DFT results

* triclinic Au$_{2}$Hg$_{2}$Sc$_{2}$TeS$_{5}$ in P1, No. 1: HSE06 (remark: without LO-TO splitting) highest zone-center phonon 364 cm⁻¹